First-principles data

amorphous InGaZnO4, O atom (neighbours Ga at 1.90 Å (which has 4 O), Zn at 2.14 Å (4 O), In at 2.18 Å (4 O), Zn at 2.22 Å (4 O); 2.51 Å from the defect) at an O vacancy (charge +2; the missing O was bonded to 1 Ga and 3 Zn; nearest metals Zn at 2.1 Å, Zn at 2.1 Å, Ga at 2.1 Å, Zn at 2.3 Å and Ga at 3.1 Å) | r2SCAN ΔSCF (remark: not checked against measurements; a learned potential made the glass; without the cell's charged background, about 0.2 eV higher per unit of positive charge) | O 1s binding energy relative to the average for oxygen in the defect-free film: 0.83 eV